Computed values

When phosphorus at the zinc position (P_Zn) in zinc indium gallium oxide (ZnInGaO4) [R3m, No. 160] (μi = μi(pure element) for every species) is calculated with rev-vdW-DF2 with HSE06 band edges (remark: an unsure finite-size correction; not checked against measurements), the formation energy with the Fermi level at midgap is -3.79 eV and the preferred defect charge q with the electron chemical potential at mid-gap is 3 e. We ran optB88-vdW//r2SCAN+rVV10 on the reaction Mo(NtBu)2(NMe2)2 → C12H29MoN4* + H* (by C-H scission; Mo(NtBu)2(NMe2)2 = bis(tert-butylimido)bis(dimethylamido)molybdenum) on bare Ru(0001) (1.57 nm² cell) (remark: r2SCAN+rVV10 missed its lab check on barriers) and found that its ΔE‡ (from the adsorbed state) is 0.48 eV and its ETS − E(separated reactants) is -2.87 eV. We ran HSE06 at r2SCAN's lattice on the carbon–potassium complex (C_Si–K_i) in alpha-quartz SiO2 (charge state 0, C1 symmetry) and found that its d_min(C–O) at the defect is 1.318 angstrom. We ran r2SCAN ΔSCF on r2SCAN+rVV10 geometries on an S atom (bonded to 3 Cu of the surface) of adsorbed atomic S on bare (111)-oriented copper surface (surface coverage 1.14 nm⁻²) and found that its S 2p3/2 core-level binding energy relative to EF (calibrated against one experimental peak) is 160.65 eV. We ran r2SCAN on r2SCAN+rVV10 geometries on a surface Si atom (bonded to 4 Si; 1.9 Å below the surface's top heavy atom; one of 12 alike) of H-terminated Si(110) (one H per top-layer Si atom) and found that its ground-state q_Bader(Si) is 0.04 e and its q_Bader(Si) with the core hole (hole charge included) is -1.53 e. We ran hybrid DFT (HSE06) on scandium at the hafnium position (Sc_Hf) in monoclinic HfO2 [P21/c, No. 14] (overall spin moment 1 μB when the defect charge is 0, 0 μB when it is -1) (remark: the same atoms are lower as another defect) and found that its total mass-weighted distortion ΔQ (0/-1) is 2.96 amu^½ Å and its maximum ionic displacement between the 0 and -1 charge states is 0.15 angstrom. When the A step (close-packed, with a square microfacet) on the (111) surface of CoSi2 (fluorite structure, unreconstructed, terrace ending in a whole Si-Co-Si layer, one layer high, from the vicinal (113) surface with terraces 5.4 Å wide, lowest-energy edge termination in PBEsol at midway chemical potentials, whose least coordinated atom is Si with 5 neighbours, with 1 more Si atom per period than the crystal and its terraces would have) is calculated with LDA on rescaled PBEsol geometries (remark: the same calculation in r2SCAN+rVV10 missed its lab check), the formation energy per step period at the center of the chemical potential range bounded by the pure elements is 930 meV, the step energy per unit length at chemical potentials midway between the pure-element limits is 248.7 meV/Å, the step energy per repeat unit under Co-rich conditions (Δμ_Co = 0 relative to elemental Co) is 1391 meV and the step energy per repeat unit under Si-rich conditions (Δμ_Si = 0 relative to elemental Si) is 468 meV. We ran hybrid DFT (HSE06) on an interstitial magnesium atom (Mg_i) in monoclinic As2Te3 (remark: a further charge may be stable; a lower state may be missing; the guest may have taken a host atom's site; this method missed its lab check) and found that its lowest charge state that is stable is 0.00 e. When the phosphorus–phosphorus complex (P_N–P_N) in wurtzite GaN [P63mc, No. 186] (charge 0, atom: Ga with 2 N at 1.91 to 1.92 Å and 2 P at 2.20 Å, 2.2 Å from the defect) is calculated with HSE06 ΔSCF on r2SCAN geometries (remark: such values missed their lab check, which had only other elements), the Ga 2p XPS chemical shift relative to the defect-free host is -0.32 eV. When an In atom (bonded to 5 O and 1 H; to 6 O without the defect; 1.95 Å from the defect) at interstitial H (charge -1; as H on metal; nearest metals Ga at 1.8 Å, In at 2.0 Å, Zn at 2.4 Å, In at 2.5 Å and Ga at 2.8 Å) in amorphous phase of In-Ga-Zn-O with 3:2:1 cation stoichiometry is calculated with LAK on r2SCAN geometries (remark: such values missed their lab check, which had only other elements; a learned potential made the glass; usually not the lowest form at this charge; includes a lasting rearrangement of the glass; the sign means little, as η is near 1), the ¹¹⁵In quadrupole coupling C_Q (eQV_zz/h) is 203 MHz. When a single chromium adatom on the clean tantalum-terminated (0001) surface of θ-TaN is calculated with transition-state theory on RPBE with rev-vdW-DF2's prefactor (remark: the same calculation in r2SCAN+rVV10 missed its lab check on barriers), the jump rate per path along the easiest diffusion direction at 25 °C is 3.8e+10 s⁻¹ and the jump rate per path along the easiest diffusion direction at 100 °C is 8.5e+10 s⁻¹. We ran HSE06 (relaxed in HSE06) on oxygen vacancy in amorphous In–Ga–O (In:Ga = 1:1) (180-atom model no. 2) (remark: a learned potential made the glass; not checked against measurements; corrected for the glass's own relaxation) and found that its effective long-range hopping barrier with the deepest site as energy zero, charge +2 is 1.18 eV.